DFT results

Calculations on gaseous SnCl2(NH2) (name: amidodichlorotin) with ωB97M-V//ωB97X-D3(BJ) yield a Sn 5s share of the orbital emptied by vertical ionization of 27 %, a Cl 3p share of the orbital emptied by vertical ionization of 25 %, a Sn 5p share of the orbital emptied by vertical ionization of 23 %, a N 2p share of the orbital emptied by vertical ionization of 20 %, a share of the orbital emptied by vertical ionization that lies outside the free atoms' occupied shells of 4 % and a root-mean-square radius of the orbital emptied by vertical ionization of 2.0 Å.